Computed values

Crystal; Space group; Case; Functional; Remark; Dissociative adsorption energy of CH4 (adjacent fragments) with the functional used in this run [eV]
samarium zirconate (Sm2Zr2O7); Fd-3m; (110)-oriented surface; r²SCAN; on (110), C next to Zr, H to O; -1.20